First-principles data

crystal  symmetry  system  functional  result
BeSnAsP  Cc, no. 9  -  r²SCANh  calculated Eg^dir 1.67 eV; calculated band gap including spin-orbit coupling 1.43 eV; volumetric mass density 4.65 g/cm3; energy relative to competing phases 5 meV/atom
Mn2InW3Se8  Cm, no. 8  -  HSE06  calculated Eg^dir 1.05 eV
ScAl2B6  Pbam  -  r2SCAN  V/N 9.0 A^3/atom
ordered CdSe0.75S0.25  Pmn21, no. 31  -  r²SCAN+rVV10  calculated Eg^dir 1.20 eV
Ca2PbGeN4  Pmn21, no. 31  -  HSE06  calculated Eg^dir 1.38 eV
Mg8ZnN6  P63/mcm, no. 193  -  r2SCAN  rigidity modulus 79 GPa; Young's modulus 194 GPa
Cs2Gd4Cu4S9(001) surface  C2/m, no. 12  -  r2SCAN  surface energy σ 0.42 J m⁻²
GaSiAs  Imm2, no. 44  -  DD-RSH-CAM with spin-orbit coupling  calculated excess of the smallest direct bandgap over the fundamental bandgap at the DD-RSH-CAM level 0.46 eV
K2MnCr2S6  Cm  -  r2SCAN  rigidity modulus 28 GPa; Young's modulus 71 GPa
Bi3GeS6  Cmc21  -  HSE06  calculated bandgap energy 0.00 eV
SrCo2Ga3  Cmcm  (100) surface  r2SCAN  surface energy σ 1.03 J m⁻²
Sc4Ti3O12  P-1, no. 2  -  r2SCAN  K0 188 GPa
Mg2PtGa(10-10) surface  P63/mmc, no. 194  -  r2SCAN  work function 3.80 eV
Tb4Se5  I4/m, no. 87  -  r2SCAN  V/N 26.3 A^3/atom
Sn2Te5  C2/m  -  r2SCAN  rigidity modulus 8 GPa; Young's modulus 22 GPa
potassium orthostannate (K4SnO4)  P-1, no. 2  -  r2SCAN  calculated bandgap energy 2.98 eV